Simulation summary

Compound  Case  Method  Remark  Dissociation energy into adsorbed 2-atom and 2-atom clusters [eV]
a 4-atom Ru cluster on Si(111), with one CH3 on each top Si atom  lowest form found, unreacted with the surface  rev-vdW-DF2  the same calculation in r2SCAN+rVV10 missed its lab check; a much lower form may have been missed; rests on an intact structure that is metastable against reacting with the surface  5.22
a 4-atom Mn cluster on monolayer WS2  lowest form found, unreacted with the surface  rev-vdW-DF2  the same calculation in r2SCAN+rVV10 missed its lab check; rests on an intact structure that is metastable against reacting with the surface  2.52
Fe_4 cluster on monolayer WSe₂  lowest form found, unreacted with the surface  r2SCAN+rVV10  this method missed its lab check; rests on an intact structure that is metastable against reacting with the surface  2.72